First-principles data

SiO2 on the polar faces of 4H-SiC, Si atom (bonded to 2 O at 1.64 Å and 2 C at 1.88 to 1.91 Å; bonded to the added C; 1.2 Å into the amorphous SiO2 from the interface at the C face (000-1) of 4H-SiC) at interstitial C (charge 0; 2.2 Å into the amorphous SiO2 from the interface at the C face (000-1) of 4H-SiC) in a stack by HSE06 ΔSCF (remark: atoms' shifts narrowly missed their lab check; one small model of the interface; atoms move off their sites; the frozen core made Si's shifts 12% too large in test molecules) -> ΔBE (Si 2p, same atom, with defect minus without) -0.63 eV
P at the Σ5 (210)[001] symmetric tilt grain boundary in fcc Rh, one solute atom per 0.81 nm² by r2SCAN (remark: this method missed its lab check) -> energy change on moving the solute from a substitutional site in bulk Rh to the most stable segregation site -1.89 eV
an adlayer of NO on Al/Ni-terminated NiAl(110), 0.94 nm² cell by rev-vdW-DF2 (remark: at best metastable in rev-vdW-DF2) -> electron work function at a surface coverage of 12.8 nm⁻² 6.83 eV, average Bader charge per adsorbate at a coverage of 12.8 nm⁻² -0.87 e
cubic Cu (copper) [#225], free-standing 4.95 nm thick (111) film, d = 24 ML, current parallel to [1-21], T = 300 K by RPBE on rescaled r2SCAN geometries (remark: not checked against measurements) -> ballistic conductance normalised to width 67.2 G₀/nm, Sharvin conductance per unit cross section GSh/A 1.02 ×10¹⁵ S/m², ballistic G/A as a fraction of the bulk value 0.954, conductivity normalised by its bulk value at the same constant τ 0.933
cubic ZrC (zirconium(IV) carbide) [#225], (1 1 1) face, 16.3 Å slab, with a stepped cut in a cell of 6.66 × 6.66 Å at 60°, for the Zr atom 1.45 Å below the outermost atom by r2SCAN (remark: may depend on the slab's thickness; r2SCAN probably overstates the clean faces' magnetism) -> net Bader charge 1.67 e, minimum Zr-C distance 2.22 Å, on-site magnetic moment m 0.10 Bohr magnetons
low-density a-InGaZnO4 (ρ = 5.53 g/cm³), O atom (bonded to 2 In and 1 Ga; to 2 In, 1 Ga and 1 Zn without the defect; 2.91 Å from the defect) at an O vacancy holding one H (charge -1; as H on metal; the missing O was bonded to 1 Ga and 2 Zn; nearest metals Ga at 1.8 Å, Zn at 2.1 Å, Zn at 2.6 Å, In at 2.9 Å and Ga at 3.1 Å) by HSE06 on r2SCAN geometries (remark: such values missed their lab check; a learned potential made the glass; the structure isn't a minimum in HSE06; it may ionize in a larger cell; metals trap two of the electrons, and in HSE06 such forms are almost never as stable as charge +1; includes a lasting rearrangement of the glass) -> oxygen-17 quadrupolar coupling C_Q 5.45 MHz
gas-phase reaction RhCp(CO)2 → Rh(CO)2 + Cp by a collision-limit estimate on CCSD(T)//PBE0-D3(BJ) (remark: not checked against measurements) -> log₁₀ of the upper-bound high-pressure-limit rate coefficient in s⁻¹ at 200 °C -23.1, log₁₀ of the upper-bound high-pressure-limit rate coefficient in s⁻¹ at 300 °C -15.5, log₁₀ of the upper-bound high-pressure-limit rate coefficient in s⁻¹ at 400 °C -10.1
aqueous [SnCl2(H2O)2], seesaw, singlet by ωB97M-V/SMD//B3LYP-D4 with 12 explicit outer waters -> Σq_IAO(outer H2O) 0.06 e